Calculated properties

| Formula | Space group | System | Method | Result |
|---|---|---|---|---|
| bismuth molybdenum oxide Bi14Mo5O36 | C2, No. 5 | - | r2SCAN | ΔEf -1.67 eV per atom |
| yttrium scandium silicide Y4ScSi3 | I4/mcm, No. 140 | - | r2SCAN | density 4.28 g/cc; energy relative to the most stable decomposition products 38 meV atom⁻¹; energy of cohesion 5.07 eV per atom; total DOS at the Fermi energy 0.87 per eV per atom |
| lead titanium iodide PbTiI6 | P-3m1, No. 164 | - | DD-r²SCANH with spin-orbit coupling | minimum direct energy gap less the fundamental gap with the dielectric-dependent hybrid DD-r²SCANH 0.02 eV |
| zinc tin selenide Zn2SnSe4 | I-4, No. 82 | - | HSE06 | computed minimum direct band gap 1.77 eV |
| Na-Th-Pd compound NaThPd6 | P4/mmm, No. 123 | (100) slab | r2SCAN | specific surface energy 1.20 J/m² |
| BeGaPSe | R3m | - | r²SCAN+rVV10 | density 4.17 g/cc; energy relative to the most stable decomposition products 49 meV atom⁻¹; energy of cohesion 3.97 eV per atom |
| Sr2ScAsO6 | Fm-3m, No. 225 | - | r2SCAN | V/N 11.9 Å^3/atom |
| LiGdZn6Ni8(CN)32 | P222, No. 16 | - | HSE06 | computed band gap 4.33 eV |
| Mg-Rh-Cu-Sn compound MgRhCuSn | F-43m, No. 216 | - | r2SCAN | bulk modulus B0 129 GPa |
| PtAu18Al18S35 | P3m1 | - | B3LYP | computed band gap 3.09 eV |
| sodium scandium indium sulfide Na2ScInS4 | R-3m, No. 166 | - | r2SCAN | V/N 20.5 Å^3/atom |
| Hf8W2Mo3Re10Zn | C2/m, No. 12 | - | PBEsol | density 16.30 g/cc; energy relative to the most stable decomposition products 8 meV atom⁻¹; total DOS at the Fermi energy 0.66 per eV per atom |
| BaPaN2 | P4/nmm | - | r²SCAN+rVV10 | V/N 20.9 Å^3/atom |
| bismuth rhodium oxide Bi3Rh3O11 | Pn-3, No. 201 | - | r2SCAN | ΔEf -1.11 eV per atom |
| aluminum hafnium oxide Al2HfO5 | Pbam, No. 55 | (101) slab | r2SCAN | specific surface energy 1.63 J/m² |
| Ba7OTe6 | R-3, No. 148 | - | r²SCAN+rVV10 | ΔEf -2.09 eV per atom |